In experiments on FeCl2 (R-3m), the cohesive energy is 234 kcal/mol (298 K). Calculations on lawrencite (ferrous chloride) (No. 166) with DFT-r2SCAN yield an energy required to separate the solid into free neutral atoms of 3.52 eV per atom. Calculations on PdPb2 (I4/mcm) with DFT-r2SCAN yield an energy required to separate the solid into free neutral atoms of 3.45 eV per atom. Experiment gives Li2S (Fm-3m) a cohesive energy of 3.59 eV per atom (heats of formation). With DFT-r2SCAN, we obtain for antifluorite lithium sulfide an energy required to separate the solid into free neutral atoms of 3.54 eV per atom. With DFT-r2SCAN, we obtain for CaZnOS (P63mc) an energy required to separate the solid into free neutral atoms of 4.43 eV per atom. With DFT-r2SCAN, we obtain for 2H-gallium(II) sulfide an energy required to separate the solid into free neutral atoms of 3.66 eV per atom. With DFT-r2SCAN, we obtain for strontium hexaboride (No. 221) an energy required to separate the solid into free neutral atoms of 6.09 eV per atom. With AFQMC, we obtain for cubic sodium tungstate (r²SCAN-relaxed geometry) an energy required to separate the solid into free neutral atoms of 5.43 eV per atom. With RPA, we obtain for geikielite (MgTiO3) (R-3) (on the r2SCAN structure) an energy required to separate the solid into free neutral atoms of 5.86 eV per atom. With r2SCAN+rVV10, we obtain for Ba₄Ag₃Ge₂₀ (No. 223) an energy required to separate the solid into free neutral atoms of 4.00 eV per atom. With DFT-r2SCAN, we obtain for tetragonal zirconium trialuminide an energy required to separate the solid into free neutral atoms of 4.64 eV per atom. Calculations on half-Heusler TiPtSn with r2SCAN+rVV10 yield an energy required to separate the solid into free neutral atoms of 5.77 eV per atom. With r2SCAN+rVV10, we obtain for TeI4 (I41/amd) an energy required to separate the solid into free neutral atoms of 1.79 eV per atom. With DFT-r2SCAN, we obtain for Pd(IO3)2 (Pbca) an energy required to separate the solid into free neutral atoms of 2.93 eV per atom. Calculations on half-Heusler MnPtSn (No. 216) with DFT-r2SCAN yield an energy required to separate the solid into free neutral atoms of 4.61 eV per atom. With r2SCAN+rVV10, we obtain for InSb₂S₄Cl (No. 12) an energy required to separate the solid into free neutral atoms of 3.35 eV per atom. Experiment gives C (P63/mmc) a cohesive energy of 711 kJ/mol, or 7.37 eV per atom (graphite, 0 K). Calculations on graphite (carbon) (No. 194) with r2SCAN+rVV10 yield an energy required to separate the solid into free neutral atoms of 7.71 eV per atom.